Computed values

formula & symmetry & system & measured & method & remark & surface energy [J/m²] \\
\hline
(11$\bar{2}$0)-oriented hexagonal ordered WGe$_{0.5}$Si$_{0.5}$ surface & P$\bar{6}$m2 & film 6.3 angstroms in thickness & - & PET-OMat-S (machine-learned potential) & - & 1.49 \\
(11$\bar{2}$0)-oriented trigonal C$_2$Si surface & P3m1 & film 5.9 angstroms in thickness & - & GGA-PBEsol & - & 1.59 \\
(11$\bar{2}$0)-oriented rhombohedral PdAu surface & R$\bar{3}$m & film 7.2 angstroms in thickness & - & EAM (force field) & - & 1.43 \\
Cd2HgSTe2 & Imm2 & (010) surface, 8.9 Å film & - & PET-MAD-S 1.6+D3(BJ) (machine-learned potential) & - & 0.35 \\
(100)-oriented orthorhombic TiGaSb surface & Fdd2 & film 7.9 angstroms in thickness & - & DFT-LDA & - & 1.52 \\
CuScSe2 & I-42d & (110) surface, 6.0 Å film & - & PET-OMat-S (machine-learned potential) & - & 0.32 \\
(010)-oriented orthorhombic FeNiB surface & Ima2 & film 10.0 angstroms in thickness & - & PW91 & doubtful: it includes the strain energy of another functional's geometry & 2.69 \\
(001)-oriented B1 rubidium chloride surface & - & film 6.5 angstroms in thickness & - & PET-OMAD-S (machine-learned potential) & - & 0.11 \\
(0001)-oriented rhombohedral InGaO$_3$ surface & R$\bar{3}$ & film 4.7 angstroms in thickness & - & GGA-PBE & doubtful: it includes the strain energy of another functional's geometry & 1.19 \\
(100)-oriented orthorhombic NbWMo surface & Fmm2 & film 6.3 angstroms in thickness & - & MACE-MPA-0 (machine-learned potential) & - & 3.18 \\
(100)-oriented orthorhombic PdNiB surface & Pmn2$_1$ & film 4.6 angstroms in thickness & - & DFT-LDA & doubtful: it includes the strain energy of another functional's geometry & 2.53 \\
(11$\bar{2}$0)-oriented rhombohedral InGaMgO$_4$ surface & R3m & film 8.4 angstroms in thickness & - & GGA-PBEsol & - & 1.24 \\
(110)-oriented cubic ordered Ba$_{0.5}$Ca$_{0.5}$ surface & Pm$\bar{3}$m & film 9.8 angstroms in thickness & - & WC & - & 0.60 \\
(111)-oriented cubic indium surface & Im$\bar{3}$m & film 5.5 angstroms in thickness & In (phase not stated): mean surface energy 0.674 J/m² (high temperature, printed temperature unit doubtful) & GGA-PBE & - & 0.32 \\
(010)-oriented orthorhombic MoFe surface & Cmme & film 6.3 angstroms in thickness & - & PET-OMat-S (machine-learned potential) & - & 2.51 \\
(100)-oriented orthorhombic TiRuO$_4$ surface & Cmmm & film 9.7 angstroms in thickness & - & GGA-PBEsol & - & 1.20 \\